Formula, Functional, Remark, ΔE_rxn (electronic) [eV], "Free energy of reaction, ΔGr, at 200 °C and a partial pressure of 1 bar for each gas [eV]", "Free energy of reaction, ΔGr, at 300 °C and a partial pressure of 1 bar for each gas [eV]", "Free energy of reaction, ΔGr, at 400 °C and a partial pressure of 1 bar for each gas [eV]"
conversion of RuO4(g) + 4 H2(g) into elemental Ru(s) + 4 H2O(g), RPBE//rev-vdW-DF2, "this method missed its lab check, putting depositions too far uphill", -5.98, -5.02, -4.97, -4.91
the reaction IrCp(CO)2(g) + 23/2 O3(g) → Ir(s) + 5 CO2(g) + 2 CO(g) + H2(g) + 23/2 O2(g) + 3/2 H2O(g), optB88-vdW//rev-vdW-DF2, "this method missed its lab check, putting depositions too far uphill", -38.61, -44.36, -45.55, -46.71
reaction Mo((CH3)3CN)2Cl2(g) + 2 Zn(C2H5)2(g) → Mo(s) + 2 Zn(C2H5)Cl(g) + 2 CH3C(CH2)CH3(g) + 2 C2H4(g) + 2 H2(g) + N2(g), optB88-vdW//rev-vdW-DF2, "this method missed its lab check, putting depositions too far uphill", 2.71, -2.11, -2.97, -3.83
reaction 1/2 [RhCl3]2(g) + 3 SiH2Cl2(g) → Rh(s) + 3 SiHCl3(g) + 3/2 H2(g), optB88-vdW//rev-vdW-DF2, "this method missed its lab check, putting depositions too far uphill", -4.05, -4.41, -4.47, -4.53